Task: estimate the HSE06 result for the (11-20) Ru₂CaO₆ surface (P-31m, No. 162) (7.8 Å film) (remark: doubtful: it includes the strain energy of another functional's geometry).
Answer: surface energy σ 0.44 J/m2

Q: What does PBEsol give for the (001) CoHfSi surface (Pnma, No. 62) (7.0 Å film)?
A: The surface energy σ is 2.91 J/m2.

Task: estimate the LDA result for the (11-20) Y₂Cu₂GeSn surface (P3m1, No. 156) (4.4 Å film) (remark: doubtful: it includes the strain energy of another functional's geometry).
Answer: surface energy σ 1.60 J/m2

Q: What does BEEF-vdW give for the (001) Al₂Pd₅ surface (C2/c, No. 15) (10.7 Å film) (remark: doubtful: it includes the strain energy of another functional's geometry)?
A: The surface energy σ is 1.54 J/m2.

Task: estimate the HSE06 result for the (010) surface of Ti2N2S (Cmc21) (11.8 Å film).
Answer: surface energy σ 1.17 J/m2

Task: estimate the PBEsol result for the (001) AgYCaS₃ surface (P2₁/m, No. 11) (8.8 Å film).
Answer: surface energy σ 0.45 J/m2

Task: estimate the PBEsol result for the (110) AlCo₂Si surface (Fm-3m, No. 225) (5.9 Å film).
Answer: surface energy σ 1.87 J/m2

Q: What does r2SCAN give for the (010) surface of Al2BAs3 (Imm2) (11.4 Å film)?
A: The surface energy σ is 1.09 J/m2.

Q: What does r2SCAN give for the (10-10) NiSn₂F₆ surface (P-3, No. 147) (20.3 Å film)?
A: The surface energy σ is 0.06 J/m2.

Task: estimate the WC result for the (110) surface of Sc2RhZn (Fm-3m) (4.6 Å film) (remark: doubtful: it includes the strain energy of another functional's geometry).
Answer: surface energy σ 1.41 J/m2

Q: What does r2SCAN give for the (10-10) Ni₆Ge₂Si surface (P-62m, No. 189) (16.7 Å film) (remark: doubtful: it includes the strain energy of another functional's geometry)?
A: The surface energy σ is 1.88 J/m2.

Task: estimate the r2SCAN result for the (100) InRh₂P surface (Pmmn, No. 59) (5.3 Å film).
Answer: surface energy σ 1.47 J/m2